Crystal  Space group  Theory  Remark  Total magnetic moment per atom [μB per atom]
Sb$_{4}$TeS$_{2}$  R-3m, rhombohedral  optB88-vdW  -  0.0
Sc$_{4}$Ga$_{3}$Si  Pmm2, orthorhombic  r²SCAN  the magnetic order is undecided  0.1
YPd8Cu4  I4/mmm  r²SCAN  -  0.0
Ba2InO4  I4/mmm  r²SCAN  -  0.1
Y7Rh3  P63mc  r²SCAN  -  0.0
Y$_{7}$Ni$_{4}$ScF$_{32}$  Cm, monoclinic  r²SCAN+U  the magnetic order is undecided  0.0
Sr2CdO3  C2/c  r²SCAN  -  0.0
GeAs$_{2}$Se$_{4}$  R-3m, rhombohedral  rev-vdW-DF2  -  0.0
MgRuO4  Cmmm  r²SCAN  -  0.0
V$_{3}$MoO$_{6}$  Ia-3, cubic  r²SCAN+U  the magnetic order is undecided  0.1
NaTlBi4  Cmcm  r²SCAN+rVV10  -  0.0
Pr$_{3}$CuSi$_{3}$  Imm2, orthorhombic  GGA-PBEsol  4f moments left out  0.0
LiAgGa  P6$_{3}$/mmc, hexagonal  r²SCAN  -  0.0
Ce2Zn  I4/mmm  r²SCAN  -  1.0
Ru7B3  P63mc  GGA-PBEsol  -  0.0
Hf$_{5}$Al$_{3}$  P6$_{3}$/mcm, hexagonal  r²SCAN  the magnetic order is undecided  0.1